DFT results

PtSe2 monolayer supported on a polar α-In2Se3-like Ga2Se3 monolayer, 1×1 on 1×1 cells, the polar layer strained to fit, the polar layer's dipole away from PtSe2, which lies on its sixfold side by rev-vdW-DF2 (remark: not checked against measurements) → valence band edge of PtSe2 relative to the vacuum below the polar layer -4.470 eV, conduction band offset (PtSe2's edge minus the polar layer's) 0.555 eV, conduction band edge of PtSe2 relative to the vacuum below the polar layer -3.320 eV